First-principles data

- CsLiReCl6 (P312): r2SCAN+rVV10 atomic volume 30.1 Å³/atom
- Lu2Te4O11 (C2/c): r2SCAN shifted to the HSE06 gap refractive index n (λ → ∞) 2.11, electronic contribution to the dielectric constant 4.45, 589 nm refractive index 2.17, long-wavelength Δn 0.236, optical birefringence at 589 nm 0.262, Abbe number V_d 27
- Zr5Zn2 (C2/c): r2SCAN intensity reflection coefficient at 450 nm 57 %, intensity reflection coefficient at 550 nm 58 %, intensity reflection coefficient at 633 nm 59 %, intensity reflection coefficient at 650 nm 59 %
- ordered In0.5Al0.5I2 (P21/m): r2SCAN+rVV10 shifted to the HSE06 gap refractive index n (λ → ∞) 2.14, electronic contribution to the dielectric constant 4.59, 589 nm refractive index 2.25, long-wavelength Δn 0.056, optical birefringence at 589 nm 0.067, Abbe number V_d 14